First-principles data

Formula & Case & Method & Remark & Core-level Hf 4f7/2 binding energy (from the vacuum level of the adsorbate-free surface, calibrated to one measured line) [eV] \\
\hline
HfO$_2$ (amorphous, 6.7 surface OH per nm²) & surface Hf atom (bonded to 6 O, and to F of the adsorbate; 3.2 Å below the adsorbate-free surface's top heavy atom; one of 2 alike) beside intact adsorbed HfF4, coverage 0.84 per nm² & r2SCAN ΔSCF on r2SCAN+rVV10 geometries & its lab check passed, but had no case like this; one small patch, and a learned potential made the glass; its calibration, in a metal, may not carry over; less sure for a transition metal in a compound & 20.99 \\
α-cristobalite SiO2(101) with 4.9 single silanols per nm² & Hf atom (in C6H20GeHfN3O3; bonded to 3 N and O, and to O of the surface) of the adsorbed product of the step Ge-O-H* + Hf(NMe2)4 → Ge-O-Hf(NMe2)3* + HNMe2 (earlier: GeCl4 binds at O-H and loses Cl as HCl, then H2O replaces the grafted group's Cl with OH, releasing HCl (three times)), coverage 0.61 per nm² & PBEsol ΔSCF on r2SCAN+rVV10 geometries & its lab check passed, but had no case like this; its calibration, in a metal, may not carry over; the product may have lower forms; less sure for a transition metal in a compound & 20.50 \\
β-Si$_3$N$_4$ (0001) facet functionalized with NH$_2$ at 6.0/nm² and NH at 6.0/nm² & Hf atom (in C3H9HfO3; bonded to 3 O, and to 4 N of the surface) of the adsorbed product of the step N-H* + Hf(OMe)4 → N-Hf(OMe)3* + MeOH, coverage 0.67 per nm² & PBEsol ΔSCF on r2SCAN+rVV10 geometries & its lab check passed, but had no case like this; its calibration, in a metal, may not carry over; the product may have lower forms; less sure for a transition metal in a compound & 19.16 \\